DFT results

## Cl3FK2Ni (space group Immm)
r2SCAN+U results
energy separation to the next valence band of the same spin: 0.03 eV

## Ba2Ag4In5 (space group Fmmm)
r2SCAN results
second-order elastic constant C44: 33.7 GPa
second-order elastic constant C55: 25.7 GPa
second-order elastic constant C66: 20.8 GPa

## NaInNpBr6 (space group P-31c)
r2SCAN+U results
Np-site μ_spin magnitude (incl. SOC): 2.86 μ_B

## CaLa4Mg2 (space group R-3m)
r2SCAN results
real part of the dielectric function at 633 nm: -13
imaginary part of the dielectric constant at a wavelength of 633 nm: 21

## AlCo2Y5 (space group I4/mcm)
r2SCAN results
N_4d(EF) of Y in states/(eV·Y atom): 0.61
N_3d(EF) of Co in states/(eV·Co atom): 0.34
N_3p(EF) of Al in states/(eV·Al atom): 0.42

## CsNdO12P4 (space group P21/c)
r2SCAN results
average QTAIM charge of Cs: 0.92 e
average QTAIM charge of Nd: 2.41 e
average QTAIM charge of P: 3.87 e
average QTAIM charge of O: -1.57 e

## PtSe2Zr6 (space group P-62m)
r2SCAN results
V/N: 20.2 Å³ per atom

## IrO6RbW (space group Imma)
r2SCAN results
V/N: 14.7 Å³ per atom

## C19H13NO (space group P-1)
r2SCAN+rVV10 results
energy separation between the two highest valence bands: 0.11 eV

## C14H10Au2CuN6 (space group P21/c)
r2SCAN+rVV10 results
average QTAIM charge of Cu: 1.24 e
average QTAIM charge of Au: 0.31 e
average QTAIM charge of C: 0.39 e
average QTAIM charge of N: -1.38 e
average QTAIM charge of H: 0.10 e

## Cr2MgO8Pb (space group P-3m1)
r2SCAN shifted to the HSE06 gap results
photon energy at which the direct absorption coefficient reaches 1 μm⁻¹: 3.68 eV
calculated absorption onset relative to the band gap: 0.05 eV
photon energy at which the direct absorption coefficient reaches 10 μm⁻¹: 4.00 eV
direct optical absorption coefficient α at λ = 589 nm: 0.00 per μm
maximum theoretical PV efficiency for a 0.5-micrometer-thick absorber (direct absorption only): 0.6 %

## ThBe13 (space group Fm-3c)
r2SCAN results
intensity reflection coefficient at 450 nm: 48 %
intensity reflection coefficient at 550 nm: 48 %
intensity reflection coefficient at 633 nm: 47 %
intensity reflection coefficient at 650 nm: 48 %